Simulation summary

compound, symmetry, theory, shear modulus G [GPa], E [GPa]
CoBe2CuO4, I-4, r²SCAN+U, 83, 216